According to transition-state theory on r²SCAN+rVV10 (no better than guessing on published processes), the initial uptake of tetrakis(dimethylamido)hafnium after the inhibitor trimethoxy(propyl)silane (100 Pa; a full layer wherever it stays) on bare W(110) versus hydroxylated monoclinic ZrO2(-111), with 4.5 bridging OH per nm² (precursor at 10 Pa) (remark: this method missed its lab check on sticking probabilities; first steps on ideal surfaces, not a film's selectivity; this approach missed its lab check on selectivity; uptake on ZrO2 may be too low) has a log10 of the ratio of the uptake rate on W(110) to that on ZrO2 at 150 °C of 33.2.
At the a collision-limit estimate on PBE0-D3(BJ) level, the gas-phase reaction Rh(allyl)(chd) → Rh(allyl) + chd (chd: 1,3-cyclohexadiene) (remark: not checked against measurements) shows a log₁₀ of the upper-bound high-pressure-limit rate coefficient in s⁻¹ at 200 °C of -7.1, a log₁₀ of the upper-bound high-pressure-limit rate coefficient in s⁻¹ at 300 °C of -2.5 and a log₁₀ of the upper-bound high-pressure-limit rate coefficient in s⁻¹ at 400 °C of 0.8.
According to rev-vdW-DF2, H2O2 on unpassivated, bare Rh(111) (molecularly adsorbed at 1.01 per nm²) (remark: at best metastable, as a reacted form is lower in r2SCAN+rVV10) has a d_min(O_ads-Rh_surf) of 2.20 Å.
At the rev-vdW-DF2 level, the reaction Ru(dmbd)(CO)2* → Ru(CO)2* + dmbd* on Ru/Si-terminated CsCl-type RuSi(110) (dmbd: 2,3-dimethylbutadiene) (remark: the saddle has no imaginary mode on a rigid slab) shows a d_TS(Ru-C), breaking bond of 2.27 Å, a q_Bader(ads) at the TS of -0.85 e and an E_ZPE(TS) − E_ZPE(IS) of -0.07 eV.
According to ωB97M-V//ωB97X-D3(BJ), the reaction IrOI2(g) + e⁻ → IrOI⁺(g) + I(g) + 2e⁻ (remark: not checked against measurements; includes a large, rough spin-orbit shift; a ground state's spin is unsure; spin-contaminated) has a thermochemical onset at 0 K of 11.48 eV.
According to DD-r²SCAN, N on O's site in monoclinic HfO2 (P21/c) (on the O site with 3 Hf neighbours at a mean 2.08 Å, net spin 1 μB at charge 0 and 0 μB at charge -1, in a metastable form at charge -1) (remark: one charge is never the lowest (negative U); such values missed their lab check) has a photoluminescence linewidth at 0 K for recombination of a conduction-band electron with the defect in charge state 0 of 0.53 eV.
According to r²SCAN+rVV10, a 6-atom Cu cluster on bare NiAl(110) (lowest flat-lying form) has a minimum intra-cluster Cu-Cu bond length of 2.40 Å, a shortest bond length to surface Ni of 2.31 Å, a Bader charge transfer from the cluster to the support (positive when the cluster loses electrons) of -1.72 e, a net spin magnetization of the cluster by Hirshfeld partitioning of 0.0 μ_B and a cluster–support adhesion energy, E_adh (gas-phase cluster fixed in the adsorbed geometry as reference, positive for binding) of 10.70 eV.
According to DFT-r2SCAN, near-interfacial V_O defect with one H atom added, a-HfO2 on a-InGa3Zn2O8 (d_int = 0.7 Å (in a-InGa3Zn2O8, from interface #2)) (remark: one site in one model; one charge is only metastable; the glass itself may hold the carrier; the passivant doesn't stay bonded at the defect; a nearby site is lower; a lower state of another sort isn't counted; includes a wider rearrangement of the stack; its depth differs with its charge; the same calculation in HSE06 missed its lab check) has a (+3/+1) charge transition level above the VBM of amorphous InGa3Zn2O8 of 1.94 eV.
According to DFT-r2SCAN, Va(Ag)-mediated Si(Ag) diffusion in cubic Ag (Fm-3m) (path: the lowest for long-range travel) (remark: a rival form or path lies close; the same calculation in PBEsol missed its lab check) has a ΔV_m (> 0 if the migration barrier rises under compression) of 2.9 Å3, a rate of change of the diffusion barrier with equibiaxial tensile strain in the (111) plane, lowest value over orientations of -32 meV/%, a maximum ∂E_m/∂ε_biax over orientations, (111) plane, tensile strain positive of -10 meV/%, a (∂E_m/∂ε)_min over orientations, uniaxial stress along [100], tension positive of -29 meV/% and a max. dE_m/dε over orientations (uniaxial stress ∥ [100], tensile ε > 0) of 10 meV/%.
At the r²SCAN+rVV10 level, OH adsorbed on amorphous InGaZnO4 with 6.9 OH per nm² (molecularly adsorbed at 0.86 per nm²) (remark: not checked against measurements; one small patch, and a learned potential made the glass; the surface is metastable, as it has a lower form) shows an adsorption energy E_ads (negative = exothermic) of -1.59 eV.
According to DFT-r2SCAN, the H-Si pair (H(i)–Si(C)) in 4H-SiC (polytype 4H, defect charge +1, C position with 4-fold Si coordination at 1.89 Å) (remark: such values missed their lab check; the frozen core may make Si's shifts 10 to 20% too large) has a Si 2p initial-state CLS (binding-energy scale, perfect-crystal reference) of one atom at a distance of 0.7 Å from the defect centre of -1.11 eV, an initial-state Si 2p core-level shift (CLS) in binding energy vs. pristine bulk, mean over 2 atoms 1.9 Å from the defect centre of 0.44 eV, a Si 2p binding energy shift from the defect-free crystal in the initial-state approximation, for one atom 2.6 Å from the defect centre (lower value of 2 site types at this distance) of 0.16 eV, a Si 2p BE(defective) − BE(pristine), initial state only, single atom, higher-valued of 2 kinds of site at 2.6 Å from the defect centre of 0.22 eV, a Si 2p initial-state CLS (binding-energy scale, perfect-crystal reference) of one atom at a distance of 2.9 Å from the defect centre of 0.57 eV and a Si 2p initial-state CLS (binding-energy scale, perfect-crystal reference) of one atom at a distance of 3.1 Å from the defect centre of 0.45 eV.
At the DFT-HSE06 level, a vacancy of W in free-standing monolayer 2H-WS2 (remark: such values missed their lab check) shows a charge-state transition level (1+/0) referenced to the VBM of -0.04 eV, a charge-state transition level (1+/0) under the CBM of 2.41 eV, a (+1/0) transition level referenced to vacuum of -6.16 eV, a charge-state transition level (0/1-) referenced to the VBM of 1.28 eV, a charge-state transition level (0/1-) under the CBM of 1.09 eV and a (0/-1) transition level referenced to vacuum of -4.84 eV.
According to DFT-r2SCAN, Cl at the Ir(111)/α-quartz SiO2(0001) coincidence interface with O-terminated SiO2 (lowest-energy interstitial position, area per solute 0.83 nm², commensurate at 13:4 surface cells, twist angle of 13.9°, in-plane strains of -0.4% and -0.4% in SiO2) (remark: not checked against measurements; an idealized interface, with no sites tried inside the SiO2; the partner has distorted) has a solute binding energy relative to a substitutional site in bulk Ir, negative if bound of -4.01 eV.
At the HSE06 on r²SCAN geometries level, an O atom (bonded to 3 In at 2.09 to 2.12 Å) in non-crystalline In2O3 (defect-free, melt-quenched sample 3) (remark: such values missed their lab check; a learned potential made the glass) shows a ¹⁷O C_Q of 4.32 MHz.
According to ωB97X-D3(BJ), gaseous InCpMe2 (name: (cyclopentadienyl)dimethylindium) has a zero point energy (ZPE) of 4.217 eV.
At the RPBE on rescaled r²SCAN geometries level, an extra H atom in amorphous TiN (in one cell, at the most stable site, with nearby atoms Ti 1.91, Ti 1.93, Ti 2.02, Ti 2.02 Å away, without zero-point energy) (remark: not checked against measurements; a learned potential made the glass) shows a dissolution energy per atom from gaseous H2 at the most stable site of -0.55 eV.
According to LAK on r²SCAN geometries, an O atom (bonded to 1 In, 1 Ga and 1 Zn; 3.62 Å from the defect) at an O vacancy holding one H (charge -1; as H on metal; the missing O was bonded to 2 Ga and 1 Zn; nearest metals In at 1.8 Å, Zn at 2.1 Å, Ga at 2.7 Å, In at 3.0 Å and Ga at 3.1 Å) in a-In–Ga–Zn–O with cation ratio In:Ga:Zn = 1:1:2 (remark: such values missed their lab check; a learned potential made the glass; it may ionize in a larger cell; metals trap two of the electrons, and in HSE06 such forms are almost never as stable as charge +1) has a ¹⁷O C_Q of 4.37 MHz.
According to r²SCAN on r²SCAN+rVV10 geometries, a surface O atom (bonded to H and Si, and to Hf of the adsorbate; level with the adsorbate-free surface's top heavy atom) beside the adsorbed product of the step O-Hf(NEt2)3* → O-Hf(NEt2)(NEtCHMe)* + HNEt2 (earlier: Hf(NEt2)4 binds at O-H and loses NEt2 as HNEt2) on α-cristobalite SiO2(101) with 4.9 single silanols per nm² (coverage 0.61 per nm²) (remark: the product may have lower forms) has a Q_Bader of O (ground state) of -1.47 e and a final-state partial charge on O from Bader analysis, including the charge of the core hole of -0.91 e.
According to r²SCAN+rVV10, free-standing monolayer 1H-MoS2 with one Nb_Mo substitutional defect and one adsorbed Bi atom (TS for passing through the sheet) has a minimum Bi–Mo distance of 2.98 Å and a deformation energy of the sheet of 10.02 eV.
At the scalar-relativistic r²SCAN level, an isolated pair of neutral Cu and I atoms (lowest electronic state found, the interaction energy over the bare nuclei's repulsion) (remark: not checked against measurements) shows a screening function of the repulsive pair potential at 0.7 Å of 0.0227, a screening function of the repulsive pair potential at 0.8 Å of 0.0157, a screening function of the repulsive pair potential at 0.9 Å of 0.0107, a screening function of the repulsive pair potential at 1 Å of 0.00717, a screening function of the repulsive pair potential at 1.1 Å of 0.00483 and a screening function of the repulsive pair potential at 1.2 Å of 0.00326.
According to r²SCAN+rVV10//rev-vdW-DF2, the reaction dmpd* → CH3C(CH2)CHC(CH2)CH2* + H* on Ru(10-15) (dmpd: 2,4-dimethylpentadienyl) (remark: the same calculation in rev-vdW-DF2 missed its lab check) has a reaction barrier measured from the adsorbed reactant of 0.78 eV.
According to TASK, interstitial H atom in the vicinity of the a-HfO2/a-InGaZnO4 interface (5.8 Å into the amorphous InGaZnO4 from interface 1, bonded to 1 O at charge +1, bonded to 1 Ga + 1 In + 1 Zn at charge -1) (remark: one site in one model; one charge is only metastable; the glass itself may hold the carrier; the same calculation in HSE06 missed its lab check) has a (+1/-1) charge transition level above the VBM of amorphous InGaZnO4 of 2.56 eV.
According to scalar-relativistic r²SCAN, a two-atom system of uncharged Ag and Bi in free space (spin-polarized (unrestricted), lowest state found) has an expectation value of S² at a separation of 1.5 Å of 2.01, an expectation value of S² at a separation of 1.6 Å of 2.01, an expectation value of S² at a separation of 1.8 Å of 2.01, an expectation value of S² at a separation of 2 Å of 2.01, an expectation value of S² at a separation of 2.2 Å of 2.01 and an expectation value of S² at a separation of 2.4 Å of 2.01.
At the rev-vdW-DF2 level, CH3N(CH3)CHO* + O* → CH3N(CH3)CO* + OH* on Cu(111) (remark: this method missed its lab check) shows an activation energy relative to the separately adsorbed reactants of 0.75 eV.